Within DFT (PBE), Pt₂Rh in P3̄m1 (biaxially strained by +0.75% in the (0001) plane) is found to have an electronic DOS in a window of about ±0.2 eV centered on the Fermi energy of 1.921 states/eV per atom, a ⟨vF⟩ of 3.518 10⁵ m/s, an E_strain of 1.744 meV per atom and a mean in-plane normal stress in the tension-positive convention of 2.781 GPa.